Calculations on RuO4 [C2/c] (-1.6% uniaxial strain along [001]) with r2SCAN+D3(BJ) yield a lattice constant a of 9.152 Å, a lattice parameter b of 4.321 Å, a unit-cell edge length c of 8.139 Å, a mass per unit volume of 3.796 g cm⁻³, a mean nearest-neighbour (NN) spacing of 1.688 Å and a minimum first-shell coordination distance d_min of O of 1.688 Å. Measurements on unstrained RuO4 (monoclinic, C2/c) find a density of 3.29 g/cm³ (relative density).
With PBE, we obtain for CuPt-ordered In0.5Ga0.5Sb (-1% strain applied along the [0001] axis) a lattice constant a of 4.555 Å, a unit-cell edge length c of 22.09 Å, a mass per unit volume of 5.372 g cm⁻³, a mean nearest-neighbour (NN) spacing of 2.733 Å, a minimum first-shell coordination distance d_min of Sb of 2.679 Å and a largest Sb–ligand distance in the first coordination shell of 2.852 Å.